First-principles data

Compound	System	Theory	Remark	Result
NH2/H-terminated Si(100)-(2×1) (one of each per dimer, all NH2 on the same side of the dimer row)	band of the Hf-Cl stretch of Cl bonded to Hf (mixed with the motion of the slab's own bonds; the higher in wavenumber of 2 such; one mode per cell) at the reacting site after the step N-H* + HfCl4 → N-HfCl3* + HCl, 1.2 nm² cell	r²SCAN+rVV10	not checked against measurements; this method's intensities are noisy on Si and Ge, and weak ones by twofold or more; the product may have lower forms; less sure, as it couples to atoms that were held	IR intensity per cell with the field normal to the surface 27 km/mol
α-cristobalite SiO2(101) surface with 4.9 single silanol groups per nm²	band of the antisymmetric C-H stretch of CH3 bonded to N (the higher in wavenumber of 2 such; one mode per cell) at the reacting site after the step O-Hf(C5H5)(NMe2)2* → O-HfH(C5H5)(NMe2)* + MeN=CH2 (earlier: HfCp(NMe2)3 binds at O-H and loses NMe2 as HNMe2), 1.6 nm² cell	DFT-PBEsol	not checked against measurements; the product may have lower forms; rough, from few k-points	infrared intensity per cell, sum of the two in-plane polarizations 9.3 km/mol
β-Si3N4(0001) with 6.0 Cl and 6.0 NH per nm²	band of the N-H stretch of weakly hydrogen-bonded NH bonded to two Si (9 modes per cell), 1.5 nm² cell	DFT-PBEsol	not checked against measurements; rough, from few k-points	infrared intensity per cell, sum of the two in-plane polarizations 620 km/mol
clean Ge(001)-(2×1) surface	band of the antisymmetric Si-H stretch of SiH3 bonded to Si (one mode per cell) at the reacting site after the step Si2H6(g) → Si2H5* + H* (at neighbouring atoms of two dimers in one row (bare Ge and bare Ge)), 2.6 nm² cell	DFT-PBEsol	not checked against measurements; the product may have lower forms; rough, from few k-points	infrared intensity per cell, sum of the two in-plane polarizations 19 km/mol
hydroxylated α-Al2O3(0001) surface with 15.3 bridging OH groups per nm²	band of the O-H stretch of hydrogen-bonded OH bonded to two Al (the lower in wavenumber of 2 such; one mode per cell) at the reacting site after the step O-H* + Hf(MeCp)2Me(OMe) → O-Hf(MeCp)2(OMe)* + CH4, 1.4 nm² cell	r²SCAN+rVV10	not checked against measurements; the product may have lower forms	IR intensity per cell with the field normal to the surface 200 km/mol
NH2/H-terminated AlN(10-10) (one NH2 on each surface Al, one H on each surface N)	band of the symmetric N-H stretch of weakly hydrogen-bonded NH2 bonded to Al (4 modes per cell) at the reacting site before the step N-H* + Hf(NMe2)4 → N-Hf(NMe2)3* + HNMe2, 0.9 nm² cell	rev-vdW-DF2	not checked against measurements	IR intensity per cell with the field normal to the surface 0.7 km/mol
HfO2(-111) (monoclinic, hydroxylated, terminal OH 2.3/nm², bridging OH 2.3/nm²)	band of the bend of OH bonded to two Hf (mixed with the W-O stretch of O bonded to W; the highest in wavenumber of 4 such; one mode per cell) at the reacting site after the step O-H* + WF6 → O-WF5* + HF, 1.3 nm² cell	rev-vdW-DF2	not checked against measurements; the product may have lower forms	IR intensity per cell with the field normal to the surface 1.6 km/mol